Calculated properties

At the r²SCAN level, monoclinic PtF2 in P21/c shows a formation enthalpy of -0.86 eV per atom.
According to r²SCAN, orthorhombic LiCa6Ni5N6 in Pmmm has a formation enthalpy of -0.77 eV per atom.
At the r²SCAN+rVV10 level, Y2ZrN2S2 in P21/m shows a formation enthalpy of -2.17 eV per atom.
According to r²SCAN+rVV10, monoclinic SnNbO3 in P2/c has a formation enthalpy of -2.33 eV per atom.
At the r²SCAN level, orthorhombic CaMnTiN3 in Imm2 shows a formation enthalpy of -1.28 eV per atom.
According to PBEsol, tetragonal MnTaN in P4/nmm has a formation enthalpy of -0.79 eV per atom.
According to r²SCAN, orthorhombic Zn4HfN4 in Pbam (no spin) has a formation enthalpy of -0.46 eV per atom.
At the r²SCAN level, orthorhombic Lu3B5O12 in Pmna shows a formation enthalpy of -3.13 eV per atom.
When VSi2 (P6222) is measured, the formation enthalpy is -125.52 kJ/mol (298 K). At the r²SCAN level, tetragonal VSi2 in I4/mmm shows a formation enthalpy of -0.38 eV per atom.
According to r²SCAN+U, cubic Ni2GaO4 in Fd-3m has a formation enthalpy of -1.50 eV per atom.
According to r²SCAN, Ag2NbO3 in P31m has a formation enthalpy of -1.60 eV per atom.
According to r²SCAN, rhombohedral Co3Rh5 in R-3m has a formation enthalpy of 0.04 eV per atom.
According to r²SCAN, orthorhombic CaIr2O5 in Pnma has a formation enthalpy of -1.42 eV per atom.
At the HSE06+D3 level, K13Cu15Te14 in P1 shows a formation enthalpy of -0.65 eV per atom.
At the r²SCAN level, orthorhombic Nb2HgZn2Al2Si2 in Cmcm shows a formation enthalpy of -0.32 eV per atom.
At the r²SCAN level, triclinic Sr6Nb4O15 in P-1 shows a formation enthalpy of -3.12 eV per atom.